DFT results

With DFT-PBE, we obtain for CoPt2Ni (space group Cm) a theoretical bandgap energy of 0.00 eV.

Calculations on AlB2-type HfB2 ([0001] axis strained uniaxially by +0.8%) with MACE-MPA-0 (machine-learned potential) yield a lowest q = 0 optical phonon frequency ν_opt (minus sign if imaginary) of 357.8 cm⁻¹.